DFT results

Compound	Symmetry	Case	Method	Energy of formation [eV]
KICl2	C2/c	neutral I vacancy (V_I), 32-atom cell, chemical potentials of the pure elements	DFT (PBEsol)	1.64